## clean Ru(0001) compared with amorphous SiO2 with an OH density of 4.1 nm⁻², initial uptake of tricarbonyl(trimethylenemethane)ruthenium after the inhibitor benzaldehyde (100 Pa; a full layer wherever it stays), partial pressure of the precursor: 10 Pa
transition-state theory on rev-vdW-DF2//r2SCAN+rVV10 (no better than guessing on published processes) results
remark: this method missed its lab check on sticking probabilities; first steps on ideal surfaces, not a film's selectivity; one patch of a glass that a learned potential made; the limits are for a further step that takes 1 s or no time; the reference surface relaxed to a lower form; the slab has a lower form; this approach missed its lab check on selectivity; uptake on Ru(0001) may be too high
log10 uptake-rate ratio, Ru(0001) over SiO2, at 250 °C (lower bound): -8.6
log10 uptake-rate ratio, Ru(0001) over SiO2, at 350 °C (lower bound): -7.1
upper limit of log10(R_Ru(0001)/R_SiO2) for uptake at 250 °C: -6.2
upper limit of log10(R_Ru(0001)/R_SiO2) for uptake at 350 °C: -3.1